Calculated properties

## ScTi3 (space group P63/mmc), substitutional Hf impurity at the Sc site, 1-in-6 replacement
SevenNet-l3i5 (machine-learned potential) results
energy of substitution: -0.33 eV